Simulation summary

wurtzite AlN [P63mc], Sc on Al's site next to Y on Al's site, charge -1, spin 1/2, about C1 symmetry, nucleus: N with 4 Al at 1.87 to 1.93 Å, 3.62 Å from the atom with the most spin; r2SCAN on HSE06 geometries (remark: in a test radical the isotropic part was over 25% off the all-electron value); isotropic ¹⁴N hyperfine coupling a 16.8 MHz; axial ¹⁴N hyperfine coupling b (A∥ = a + 2b) 0.96 MHz
amorphous mixed oxide of indium, gallium and zinc in the atomic proportions 5:1:3, Zn atom (bonded to 4 O; 3.17 Å from the defect) at interstitial H (charge -1; as a hydroxyl; nearest metals Zn at 2.3 Å, In at 2.6 Å, Ga at 2.8 Å, In at 2.9 Å and Zn at 3.0 Å); LAK on r2SCAN geometries (remark: such values missed their lab check; a learned potential made the glass; it may ionize in a larger cell; metals trap two of the electrons, and in HSE06 such forms are almost never as stable as charge +1); quadrupole coupling C_Q of ⁶⁷Zn -14.0 MHz
Ru(chd)(CO)3 adsorbed on Al-terminated RuAl(100) precovered with 22.3 Ru per nm², 1.61 nm² cell, chd: 1,3-cyclohexadiene; rev-vdW-DF2 (remark: this method missed its lab check on clean surfaces; the surface itself rearranges; the layer rearranges into a higher form than its reference, and a lower one may exist; an adsorbate's ring lies on the surface, and has nearly left its metal; it may split as it lands; the search may have missed a lower arrangement of the layer; it binds differently on the clean surface); change in adsorption energy from the clean surface (positive if weaker) -4.17 eV
adsorbed CN on the (100) surface of iridium, 1.19 nm² cell; r2SCAN+rVV10//rev-vdW-DF2 (remark: lies above a mixture of thinner and denser layers in rev-vdW-DF2); mean formation energy per adsorbate (10.9 per nm², against CH4(g), NH3(g) and H2(g)) 2.86 eV
hexagonal titanium diboride (TiB2) [P6/mmm, No. 191], vacancy-mediated migration of Hf, on Ti's site, paired with a vacancy of Ti; optB86b-vdW on r2SCAN geometries (remark: not checked against measurements; may not be converged with the cell's size); solute-vacancy binding energy (positive if they attract) 0.04 eV
bare α-quartz SiO2(0001), closed by siloxane bridges, one impact of a neutral 50 eV Ar atom, incident along the normal, aimed at a point 0.1 Å from the highest Si atom, on a line that passes 1.57 Å from O at the top and 1.51 Å from O 0.1 Å below the top, slab at 0 K, depths below the host's highest atom, negative above it; r2SCAN molecular dynamics (remark: one trajectory, not a mean); depth of the projectile (at 0.8 fs) -3.12 Å; depth of the projectile (at 5 fs) -2.47 Å; depth of the projectile (at 9.2 fs) -1.82 Å; depth of the projectile (at 13.6 fs) -1.18 Å; depth of the projectile (at 18.9 fs) -0.58 Å; depth of the projectile (at 20.1 fs) -0.51 Å
reaction Ni(CH3N(CH3)CH2CHN(CH3)CH3)Cl2* → NiCl2* + CH3N(CH3)CH2CHN(CH3)CH3* on Ni/Si-terminated NiSi(010) (axes b < a < c); rev-vdW-DF2 (remark: further bonds break past the saddle); Ni-N distance in the transition state (breaking bond) 2.93 Å; magnitude of the transition state's imaginary frequency (rigid slab) 51 cm-1; net Bader charge on the adsorbate in the transition state -1.79 e; zero-point correction to the forward barrier -0.03 eV
reaction of GaH2(CH3) with H2 to form GaH3 and CH4 in the gas phase; transition-state theory with Eckart tunneling on r2SCAN-D4//ωB97X-D3(BJ) (remark: the same calculation in ωB97M-V missed its lab check on rates); log10 of the rate constant in cm³ molecule⁻¹ s⁻¹ (100 °C, high-pressure limit) -27.1; log10 of the rate constant in cm³ molecule⁻¹ s⁻¹ (200 °C, high-pressure limit) -24.2; log10 of the rate constant in cm³ molecule⁻¹ s⁻¹ (300 °C, high-pressure limit) -22.1; log10 of the rate constant in cm³ molecule⁻¹ s⁻¹ (400 °C, high-pressure limit) -20.7
the aqueous cleavage of the Si-O bond of Si(CF3)(OH)2-OSiH3 (a cluster model of a low-k film or a silane's monolayer) by water (helped by H3PO4), 3 further explicit waters, etchant at 1 mol/L, associative path; ωB97M-V/C-PCM//B3LYP-D4 (remark: this method missed its lab check); Gibbs energy of the reactant complex relative to the separated reactants (25 °C) 16.9 kJ/mol; Gibbs energy of the first transition state relative to the separated reactants (Si-O forms, 25 °C) 50.6 kJ/mol; Gibbs energy of the first intermediate relative to the separated reactants (adduct, 25 °C) 50.7 kJ/mol; Gibbs energy of the second transition state relative to the separated reactants (2 H transfers, 25 °C) 77.0 kJ/mol; Gibbs energy of the second intermediate relative to the separated reactants (adduct, 25 °C) 49.5 kJ/mol; Gibbs energy of the third transition state relative to the separated reactants (H transfer, 25 °C) 66.9 kJ/mol
substitutional S on the Ti site 4.2 Å below the Si-terminated C49-TiSi2(021) surface, axes a < c < b, S relaxes off the site; r2SCAN+rVV10 on rescaled rev-vdW-DF2 geometries (remark: the same calculation in rev-vdW-DF2 missed its lab check on pure metals; the real surface would probably be partly covered by its own adatoms; reference state: metastable, as a structure with a displaced host atom lies lower); segregation energy (from the like site 4.5 Å deep, negative if this site is favored) 0.46 eV
amorphous phase of GeS2, reaction Ge-S + HCl → Ge-Cl + H-S of one molecule with one Ge-S bond, at one 2.34 Å bond picked for a low transition state, with the attacked Ge bonded to 2 S, and the leaving S to 2 Ge at an angle of 83° to the bond; PBE0-D3(BJ) on r2SCAN+rVV10 geometries (remark: not checked against measurements; a learned potential made the glass); energy of the molecule beside the bond before it reacts (relative to the free gas and the empty glass) -0.10 eV
germanium dangling bond with two Si back-bonds and one Ge back-bond near the SiO2/Si0.5Ge0.5(001) interface, Si0.5Ge0.5 relaxed, 0.5 Å into the Si0.5Ge0.5 from interface 2, total charge +1, reaction: Ge-H + H on an anion → bare Ge + H2; HISS (remark: one path at one site in one model; the same calculation in HSE06 missed its lab check); energy of the initial state relative to the neutral dangling bond alone, H2 in the gas and a hole at the valence edge of Si0.5Ge0.5 -0.08 eV; energy of the transition state relative to the neutral dangling bond alone, H2 in the gas and a hole at the valence edge of Si0.5Ge0.5 0.68 eV; energy of the final state relative to the neutral dangling bond alone, H2 in the gas and a hole at the valence edge of Si0.5Ge0.5 0.28 eV
OH-terminated m-HfO2(-111) (terminal OH: 2.3 nm⁻², bridging OH: 2.3 nm⁻²), C atom (bonded to 3 H and N) of intact adsorbed HNEtMe, coverage 0.76 per nm²; r2SCAN on r2SCAN+rVV10 geometries; Bader charge of C (ground state) 0.34 e; Bader charge of C (with the core hole, counting its charge) -0.76 e; adsorbate's gain of Bader electrons with the core hole (which overstates the charge transfer) 0.12
shorted Al0.86Sc0.14N thin-film capacitor (wurtzite structure, (0001) orientation) with WN(0001) electrodes terminated by tungsten, 8 cation planes thick, ordered alloy with zigzag chains of the rarer cation, NiAs-type WN strained to fit the film, abrupt single-domain model; PBEsol with a finer k-mesh on r2SCAN+rVV10 geometries (remark: the same calculation in r2SCAN+rVV10 missed its lab check; includes any change in the interface's bonding); change in the electron barrier on polarization switching (pointing away from the electrode minus toward it) -0.70 eV
(001)-oriented ferroelectric PbZr0.5Ti0.5O3 film (P4mm) sandwiched between short-circuited iridium-terminated IrAl(001) electrodes, 16 cation planes thick, ending in (Zr,Ti)O2 below and PbO above, ordered alloy, CsCl-type IrAl strained to fit the film, abrupt single-domain model; r2SCAN+rVV10 (remark: not checked against measurements; the electrode is strained by up to 5.7%; carriers spilled into the film in r2SCAN+rVV10, so barriers and fields reflect a pinned band edge, not the interface); voltage on the top electrode that makes both polarities equally stable (to first order) 0.44 V
Ni(cyclo[CCHCHCHCH])(NO) adsorbed on Al-terminated Ni2Al3(10-11); r2SCAN+rVV10//rev-vdW-DF2 (remark: the same calculation in rev-vdW-DF2 missed its lab check; some starts fell apart, so it may be short-lived); formation energy (against Ni(s), CH4(g), NH3(g), H2O(g) and H2(g)) 7.21 eV
HfO2:Tm (Pca2₁, 6.25% cation-site substitution, 1.56% of O sites vacant for charge balance), stress-free, one quasi-random Hf30Tm2O63 cell; PBEsol (remark: not checked against measurements); lattice constant a 5.239 Å; lattice constant b 5.031 Å; lattice constant c 5.068 Å
reaction Ir(cyclo[CCHCHCHCH])(C2H4)2* → Ir(C2H4)2* + cyclo[CCHCHCHCH]* on Si-terminated IrSi(011) (axes b < a < c); harmonic transition-state theory on r2SCAN+rVV10//rev-vdW-DF2 (remark: the same calculation in rev-vdW-DF2 missed its lab check on barriers; an adsorbate's ring lies on the surface, and has nearly left its metal); log10 of the forward rate constant in s⁻¹ (200 °C) 3.6; log10 of the forward rate constant in s⁻¹ (300 °C) 5.3; log10 of the forward rate constant in s⁻¹ (400 °C) 6.5
reaction of Al(CH3)F2 with HF to form AlF3 and CH4 in the gas phase; ωB97M-V//ωB97X-D3(BJ) (remark: this method missed its lab check on activation energies); activation enthalpy at 298 K (from separated reactants, singlet path) -23.0 kJ/mol
bilayer of SnSSe (S-Sn-Se from the bottom) in AbC AbC stacking, sites lettered from the bottom, anions in capitals; optB86b-vdW (remark: not checked against measurements); valence band maximum relative to the vacuum above -5.951 eV; conduction band minimum relative to the vacuum above -5.255 eV
β-gallium oxide, H–Fe complex (H_i–Fe_Ga), on the Ga site with 6 O neighbours at a mean 2.00 Å, net spin 4 μB at charge +2 and 5 μB at charge +1; r2SCAN (remark: the pair isn't bound at some charges; this method missed its lab check); transition level above valence band (+2/+1) 0.16 eV; transition level below conduction band (+2/+1) 2.86 eV
CoSi2(111) (bare, Si-Co-Si termination), surface Si atom (bonded to 3 Co and 3 Si, and to Cl of the adsorbate; level with the adsorbate-free surface's top heavy atom; one of 3 alike) beside reacted WCl6 (split into Cl5W (on Co and Si) and Cl (on Si)), coverage 0.91 per nm²; r2SCAN ΔSCF on r2SCAN+rVV10 geometries (remark: its lab check passed, but had no case like this; other products may be lower); core-level Si 2p3/2 binding energy (from the Fermi level, calibrated to one measured line) 99.72 eV; core-level Si 2p3/2 binding-energy shift (relative to the substrate's own line) 0.33 eV; initial-state part of the Si 2p3/2 shift (relative to the substrate's own line) 0.33 eV; final-state (screening) part of the Si 2p3/2 shift (relative to the substrate's own line) 0.00 eV
pristine Mo(110), N atom (bonded to 2 C and Zr, and to Mo of the surface; one of 3 alike) of intact adsorbed ZrCp(NMe2)3, coverage 0.89 per nm²; r2SCAN ΔSCF on r2SCAN+rVV10 geometries (remark: not checked against measurements); core-level N 1s binding-energy shift (relative to N bonded to 2 C and Zr in gaseous ZrCp(NMe2)3, a mean over 3 such atoms, after adding the adsorbate-free surface's work function) 0.66 eV; initial-state part of the N 1s shift (relative to N bonded to 2 C and Zr in gaseous ZrCp(NMe2)3, a mean over 3 such atoms, after adding the adsorbate-free surface's work function) 2.77 eV; final-state (screening) part of the N 1s shift (relative to N bonded to 2 C and Zr in gaseous ZrCp(NMe2)3, a mean over 3 such atoms, after adding the adsorbate-free surface's work function) -2.11 eV
ferroelectric o-phase (Pca21) Hf0.5Zr0.5O2 (001) layer between two grounded W (110) contacts, 8 cation planes thick, ordered alloy, bcc W strained to fit the film, abrupt single-domain model, polarization counted from cubic fluorite, with V in place of all the outermost cations and 1/2 O added for each outermost cation at its top interface, polarized toward the top interface; r2SCAN+rVV10 (remark: not checked against measurements); out-of-plane polarization in the film's middle as a share of the bulk's 113 %